Computed values

According to r²SCAN+rVV10, monoclinic NbAgKCsS4 (C2/c) (nonmagnetic calculation) has a formation enthalpy of -1.2 eV/atom.
At the r²SCAN+rVV10 level, trigonal cadmium tin arsenide CdSnAs2 (P3m1) shows a formation enthalpy of -0.1 eV/atom. In experiments on CdSnAs2 (I-42d), the formation enthalpy is -60.7 kJ/mol.
At the r²SCAN level, trigonal zinc vanadium oxide Zn13VO14 (P3) shows a formation enthalpy of -1.7 eV/atom.
According to r²SCAN, hexagonal Sc2Nb2Al3 intermetallic (P6/mmm) has a formation enthalpy of -0.4 eV/atom.
At the r²SCAN level, orthorhombic titanium silicide TiSi (Pnma) shows a formation enthalpy of -0.8 eV/atom. Experiment gives TiSi (orthorhombic, Pnma) a formation enthalpy of -39.2 kcal/mol.
At the r²SCAN level, W3Si8N14 (P-6m2) shows a formation enthalpy of -1.1 eV/atom.
According to r²SCAN, rhombohedral Ti15Sr16PoO48 (R-3) has a formation enthalpy of -3.3 eV/atom.
At the OFR2 level, monoclinic Mo9Zn7Al20 intermetallic (C2/m) shows a formation enthalpy of -0.3 eV/atom.
At the r²SCAN level, tetragonal barium lanthanum oxide BaLaO (P4/nmm) shows a formation enthalpy of -2.0 eV/atom.
At the HSEsol level, tetragonal CdCuLiSiSe4 (I-4) shows a formation enthalpy of -0.7 eV/atom.
According to r²SCAN, tetragonal potassium lithium oxide KLiO (P4/nmm) has a formation enthalpy of -1.6 eV/atom.
At the HSE level, 3R-ScCuO2 shows a formation enthalpy of -2.5 eV/atom.